Computed values

| Compound | Functional | Remark | Result |
|---|---|---|---|
| homogeneous gas reaction in which ScHBr2 and AlH3 swap ligands to yield ScH2Br and AlH2Br | PBE0-D3(BJ)//ωB97X-D3(BJ) | not checked against measurements | ΔH_rxn at 298 K 67.5 kJ/mol |
| homogeneous gas reaction in which VOCl3 and SiH2Cl2 swap ligands to yield VH(O)Cl2 and SiHCl3 | ωB97M-V//ωB97X-D3(BJ) | not checked against measurements | ΔH_rxn at 298 K 24.4 kJ/mol; Gibbs free energy of the products relative to the reactants at 100 °C and 1 bar 20.5 kJ/mol; Gibbs free energy of the products relative to the reactants at 200 °C and 1 bar 19.4 kJ/mol; Gibbs free energy of the products relative to the reactants at 300 °C and 1 bar 18.3 kJ/mol; Gibbs free energy of the products relative to the reactants at 400 °C and 1 bar 17.1 kJ/mol |